Simulation summary

Y8AuSb3Te4 [R-3m, No. 166]
functional: r²SCAN+rVV10
NN Y–Au separation: 2.92 Å
NN Y–Sb separation: 3.02 Å
NN Y–Te separation: 3.11 Å

Sr2RhCu3 [Fmmm, No. 69]
functional: r2SCAN
L*: 74
CIELAB a*: 3
CIELAB yellow-blue coordinate b*: -4
colour coordinate C* (CIELAB): 5

KNaGeO3 [Pna21]
functional: r2SCAN
O 2p orbital occupancy per atom: 5.1
normalized first moment of the occupied O 2p projected density of states about the VBM: -1.70 eV

Pb2EuSbO6 [R-3, No. 148]
functional: r2SCAN
energy above the convex hull: 43 meV per atom
atomisation energy per atom: 4.61 eV atom⁻¹
volumetric mass density: 8.78 g/cc
E_form (SOC): -1.806 eV atom⁻¹